First-principles data

r2SCAN run on Cs2 H6 Pt1 (space group Fm-3m) finished: formation enthalpy = -0.48 eV/atom
HSE06 run on LiRhF4 (space group P21/c) finished: formation enthalpy = -2.24 eV/atom
r2SCAN run on Ca1 Ge3 Pt1 (space group I4mm) finished: formation enthalpy = -0.60 eV/atom
r2SCAN run on RhPdSi2 (space group P21/c) finished: formation enthalpy = -0.70 eV/atom
r2SCAN run on HfPd3 (space group P63/mmc) finished: formation enthalpy = -0.86 eV/atom
r2SCAN run on Ge2 Ir1 Th1 (space group Immm) finished: formation enthalpy = -0.88 eV/atom
r2SCAN run on YRhIn (space group P-62m) finished: formation enthalpy = -0.83 eV/atom
r2SCAN+rVV10 run on F8 Pd1 Sn1 (space group C2/m) finished: formation enthalpy = -1.97 eV/atom
r2SCAN run on As1 Li1 S2 Tm2 (space group P6_3/mmc) finished: formation enthalpy = -1.98 eV/atom
r2SCAN run on Au1 La1 Pb1 (space group P-62m), no spin finished: formation enthalpy = -0.75 eV/atom
r2SCAN run on SmOsIrP2 (space group P4/nmm) finished: formation enthalpy = -1.02 eV/atom
r2SCAN run on Nb1 Sb1 Si3 Ti1 (space group Cmcm) finished: formation enthalpy = -0.47 eV/atom
PBE run on Pt1 V8 (space group I4/mmm) finished: formation enthalpy = -0.20 eV/atom
r2SCAN run on Ca1 O1 S25 Zn25 (space group R3) finished: formation enthalpy = -1.04 eV/atom
r2SCAN run on Pd4 Sn1 (space group I4/m) finished: formation enthalpy = -0.41 eV/atom
r2SCAN run on B1 Ge3 H4 N1 O8 (space group P-1) finished: formation enthalpy = -1.52 eV/atom
r2SCAN+rVV10 run on Au2 Os1 Ti2 (space group I4/mmm) finished: formation enthalpy = -0.51 eV/atom
r2SCAN run on H1 Li1 Pd1 (space group P4/mmm) finished: formation enthalpy = -0.40 eV/atom
r2SCAN run on Nd2 Ni1 Sb2 (space group P-4m2) finished: formation enthalpy = -1.14 eV/atom
r2SCAN run on I1 O4 Y3 (space group Cmcm) finished: formation enthalpy = -3.53 eV/atom
r2SCAN run on Br1 Cl1 Nb1 (space group F-43m) finished: formation enthalpy = -1.18 eV/atom
r2SCAN+rVV10 run on As2 Hg1 O8 Ti1 (space group C2/m) finished: formation enthalpy = -1.72 eV/atom
r2SCAN run on Pt2 Th1 (space group I4/mmm) finished: formation enthalpy = -1.33 eV/atom
r2SCAN run on BaAuBi (space group F-43m) finished: formation enthalpy = -0.77 eV/atom